First-principles data

With GGA-PBEsol, we obtain for ZrTiN2 (R-3m) (remark: doubtful: it includes the strain energy of another functional's geometry) an E_form of -2.13 eV/atom.
Calculations on vacancy-ordered double perovskite Rb2WCl6 (Fm-3m) with GGA-PBEsol yield an E_form of -1.39 eV/atom. In the lab, it shows a formation enthalpy of -1.646 eV/atom (single crystal, 298 K).
Calculations on rhombohedral BeSiCTe (R3m, rhombohedral) with r2SCAN+D3(BJ) (remark: doubtful: it includes the strain energy of another functional's geometry) yield an E_form of 0.59 eV/atom.
Calculations on orthorhombic Ti-W-Ta-Al compound TiWTa4Al18 (Cmmm, orthorhombic) with GGA-PBEsol yield an E_form of -0.31 eV/atom.